## K2YNpS4 (potassium yttrium neptunium sulfide) (P2/m, No. 10)
r²SCAN+rVV10 results
theoretical energy gap: 0.68 eV

## BaIr2P2 (barium iridium phosphide) (I4/mmm, No. 139)
r2SCAN results
Ir quadrupolar coupling constant CQ (absolute value): 60.7 MHz
highest pure quadrupole resonance frequency of iridium: 30.4 MHz

## YCuTe2 (yttrium copper telluride) (P3m1, No. 156), copper antisite on the yttrium site (Cu(Y)), Δμ at the growth limit of lowest defect ΔHf
r²SCAN+rVV10 with HSE06 band edges results
remark: further charges may be stable
defect formation energy E^f for a mid-gap Fermi level: 0.23 eV

## AgGe3Te4 (Pm, No. 6)
r²SCAN+rVV10 results
universal anisotropy index A^U: 2.1

## SnRuIrO6 (tin ruthenium iridium oxide) (P42nm, No. 102), Ir-193 Mossbauer data
r2SCAN results
quadrupole splitting (QS) at the Ir site: -4.38 mm/s
Vzz at the Ir nucleus: -25.7 ×10²¹ V/m²
EFG asymmetry (Ir): 0.81

## CrRu2 (C2/m)
r²SCAN + spin-orbit coupling results
Cr orbital moment for magnetization along [0.14 1 0.57]: 0.004 Bohr magnetons
Cr orbital moment for magnetization along [−0.21 1 −0.30]: 0.000 Bohr magnetons

## Co5Ni intermetallic (Cmmm, No. 65)
r²SCAN + spin-orbit coupling results
magnetocrystalline anisotropy constant: 0.27 MJ/m³
E_MCA: 0.018 meV per magnetic atom
μ₀H_K: 0.37 T
hardness parameter κ: 0.32
BH_max limit: 423 kJ/m³

## PtSn2/InGaAs2(001) stack
r²SCAN with HSE06 band edges results
remark: this method failed its lab check
n-type Schottky barrier: -0.01 eV
p-type Schottky barrier: 0.53 eV

## K2PdCl6(100)/PbSe(100) heterostructure
r²SCAN+rVV10 with HSE06 band edges results
remark: this method missed its lab check
CBO (K2PdCl6 relative to PbSe): -0.15 eV

## Mn6Ni16As7 (manganese nickel arsenide) (Fm-3m, No. 225)
r2SCAN results
position of the lowest plasmon resonance: 19.38 eV

## MgIr6Al5 intermetallic (Immm, No. 71)
r2SCAN results
position of the lowest plasmon resonance: 19.91 eV
bandwidth of hyperbolic dispersion: 0.00 eV

## Cs4Fe2O5 (cesium iron oxide) (C2/c, No. 15)
r2SCAN results
magnetic ordering temperature in the mean-field approximation: 741 K
Weiss temperature: -761 K

## Sc4FePt3 intermetallic (P4/mmm, No. 123)
r²SCAN + spin-orbit coupling results
orbital moment per Fe atom (M ∥ c): 0.063 Bohr magnetons
orbital magnetic moment of iron with spins along [110]: 0.062 Bohr magnetons

## Sn5TeSe4 (C2/m), holes
r²SCAN + spin-orbit coupling results
remark: The undoped crystal's own electrons and holes change the coefficient by 10 μV/K or more up to 10¹⁸ per cm³ at 300 K, up to 10¹⁹ at 600 K and up to 10²⁰ at 900 K, and the second set's often at heavier doping and lower temperature too. Those values, of which some even have their sign reversed, hang on the gap, and on giving electrons and holes the same relaxation time. r2SCAN usually makes a gap too narrow. HSE06 gives these bands a gap of 0.14 eV
(S²σ/τ)_max at T = 300 K: 29 ×10¹⁰ W/(m K² s)
(S²σ/τ)_max at T = 600 K: 75 ×10¹⁰ W/(m K² s)
(S²σ/τ)_max at T = 900 K: 120 ×10¹⁰ W/(m K² s)

## La4NiCu3 (Pmm2)
r2SCAN results
ωp: 3.01 eV
root-mean-square Fermi velocity: 3.45 ×10⁵ m/s
ρ0 × λ: 20.4 ×10⁻¹⁶ Ω m²
plasma frequency along the direction where it is lowest: 2.14 eV
ħω_p (max): 3.58 eV
product of resistivity and electron mean free path along the most favourable axis: 14.3 ×10⁻¹⁶ Ω m²

## Ho2OsB6 (holmium osmium boride) (Pbam, No. 55)
r2SCAN results
Vzz at the Os nucleus: 5.86 ×10²¹ V/m²
EFG asymmetry (Os): 0.94
Os quadrupolar coupling constant CQ (absolute value): 122 MHz
highest pure quadrupole resonance frequency of osmium: 69.3 MHz